Calculated properties

Q: What does rev-vdW-DF2 give for Ga5B3N7Sb [P3m1, No. 156]?
A: The electronic density of states near the Fermi level (within about 0.4 eV) is 0.067 states/eV per atom.

Q: What does r²SCAN give for SnZnRb2Te4 [I-42m, No. 121]?
A: The electron effective mass m* is 0.36 m_e.

Task: estimate the GW (G0W0 from r²SCAN) result for AuCl3 [P21/c, No. 14] ((001) plane strained biaxially by +1%, remaining dimensions unchanged).
Answer: calculated minimum direct band gap 3.793 eV

Task: estimate the HSE06 result for Ta13Cu3 [Amm2, No. 38] (in the Cu3Mo13 lattice).
Answer: calculated energy gap 0.00 eV